{"formula": "dissociation of adsorbed PF2 into adsorbed PF and F on Pt(111)", "xc": "r2SCAN+rVV10//rev-vdW-DF2", "remark": "the same calculation in rev-vdW-DF2 missed its lab check", "Ea from the adsorbed reactant [eV]": 1.13}
{"formula": "amorphous In-Zn oxide (In:Zn = 1:2)", "case": "O atom (bonded to 3 In and 1 Zn; 3.71 Å from the defect) at interstitial H (charge +1; as a hydroxyl; nearest metals Zn at 2.4 Å, Zn at 2.4 Å, Zn at 2.5 Å, Zn at 2.6 Å and In at 2.8 Å)", "xc": "LAK on r2SCAN geometries", "remark": "such values missed their lab check; a learned potential made the glass", "¹⁷O NMR quadrupolar coupling parameter C_Q [MHz]": -2.02}
{"formula": "interstitial H in non-crystalline InGaZnO4", "case": "number of atoms: 168, sample index: 8, Fermi level: CBM, reference: ½H2", "xc": "DD-PBE0", "remark": "a learned potential made the glass; the activation energy is too high, to judge by measurements; corrected for the glass's own relaxation", "E_f + Em (lowest formation energy, long-range migration barrier), q = +1 [eV]": 0.72}
{"formula": "TiSi2 (titanium disilicide)", "sg": "Cmcm", "case": "migration of the Re interstitial, a < c < b", "xc": "RPBE on r2SCAN geometries", "remark": "not checked against measurements", "energy barrier for migration parallel to [100] [eV]": 2.97, "migration barrier within the (010) plane [eV]": 3.00, "upper-bound activation energy for migration in three dimensions [eV]": 3.92, "transition-state solution energy of Re, highest saddle, vs. elemental bulk Re [eV]": 5.41}
{"formula": "[Ce(C2H4NO2)3(H2O)3] species in an aqueous medium", "case": "tricapped trigonal prismatic, doublet, ligand bound by 3 amine N and 3 carboxyl O; ligand, in any protonation state: glycinate", "xc": "ωB97M-V/SMD//B3LYP-D4 with no outer waters", "Wiberg bond order, Ce–carboxyl O (minimum)": 0.35, "maximum Ce–O(carboxyl) Wiberg bond index (WBI)": 0.41, "lowest cerium–amine N Wiberg bond order": 0.31, "maximum Ce–N_amine Wiberg bond order to the ligand": 0.32, "lowest Ce–OH2 Wiberg bond index": 0.23, "maximum cerium–water bond order (Wiberg)": 0.26}
{"formula": "HNEt2 adsorbed on Ir(111), with a quarter layer of O in fcc hollows (2×2)", "case": "adsorbed as the whole molecule, 0.98 per square nanometre", "xc": "rev-vdW-DF2", "remark": "not checked against measurements", "Ead (negative values indicate attraction to the surface) [eV]": -1.56}
{"formula": "Ti3SiC2 (titanium silicon carbide)", "sg": "P63/mmc", "case": "V_C–O complex", "xc": "r2SCAN+rVV10 on rescaled r2SCAN geometries", "remark": "not checked against measurements; the lowest interstitial has a host atom off its site, which may take a high barrier to reach", "log10 of the vacancy concentration per host atom required to trap 50% of the O at 100 °C": -47.5, "log10 of the vacancy concentration per host atom required to trap 50% of the O at 400 °C": -26.3, "log10 of the vacancy concentration per host atom required to trap 50% of the O at 800 °C": -16.4}
{"formula": "decomposition of SiH3N(CH3)2* to SiH2N(CH3)2* + H* over silicon-terminated NbSi2(10-12) with preadsorbed fluorine (16.3 atoms/nm²)", "case": "lateral cell area: 1.53 nm²", "xc": "harmonic transition-state theory on RPBE//rev-vdW-DF2", "remark": "the layer has a lower arrangement that the search missed; the surface itself rearranges; the layer rearranges into a higher form than its reference, and a lower one may exist; may include a further rebuilding of the surface; may be too fast, as any rise to the separated fragments isn't counted", "log10(reaction probability per collision from the gas) at 300 °C, site blocking by the layer ignored": -17.0}